{"formula": "SiH2Br2/HfSi(210) (Si termination, lattice parameters b < c < a)", "xc": "rev-vdW-DF2", "remark": "some starts fell apart, so it may be short-lived", "shortest bond from adsorbate Br to surface Hf [Å]": 2.69, "shortest bond from adsorbate Si to surface Hf [Å]": 2.63, "shortest bond from adsorbate H to surface Hf [Å]": 1.96, "longest Br-Si bond length within the adsorbate [Å]": 2.61, "longest Si-H bond length within the adsorbate [Å]": 1.65}